| compound | theory | electrical resistivity anisotropy ratio (max/min) | phonon-limited electrical resistivity at room temperature in the lowest-resistivity direction [μΩ·cm] | resistivity of a square wire of width 8 nm at room temperature [μΩ·cm] | Drude scattering time τ at room temperature [fs] | DFT-PBEsol intraband plasma frequency [eV] | electron-phonon resistivity at 77 K in the Ziman approximation [μΩ·cm] |
|---|---|---|---|---|---|---|---|
| antiperovskite La3InN | PBEsol | 1.00 | 33.31 | 48.7 | 11.5 | 3.57 | 6.02 |